DFT results

| Crystal | Symmetry | Case | Functional | Remark | Result |
|---|---|---|---|---|---|
| Ni4GeSi3 | R3 | +1.2% uniaxial strain along [1-100] | MACE-MPA-0 (machine-learned potential) | - | strain energy 0.836 meV/atom; applied uniaxial stress (σ > 0 for tension) 1.881 GPa |
| RhCo2Ni | P4/mmm, tetragonal | - | WC | doubtful: it includes the strain energy of another functional's geometry | E_f 0.07 eV atom⁻¹ |